| compound | symmetry | system | functional | remark | ΔE_sub [eV] |
|---|---|---|---|---|---|
| WMoCu2Al8 | P312 | Zn substituting for Al (next to 6 Al, 3 Cu and 3 W), 1 in 24 | DFT (r2SCAN) | - | 0.49 |
| L12 ZrAl₃ | - | vanadium-on-zirconium substitution, 1/8 substitution | r²SCAN+SOC | doubtful | 1.69 |
| Ni1 Rh2 Zn3 | P-3m1 | aluminum-on-zinc substitution (Al_Zn) (next to 1 Ni, 7 Rh and 6 Zn), 1/18 substitution | DFT (r2SCAN) | - | -1.65 |
| hexagonal La₂O₃ | P-3m1 | cadmium-on-lanthanum substitution (Cd_La), 1/18 substitution | hybrid DFT (HSE06) | - | 8.67 |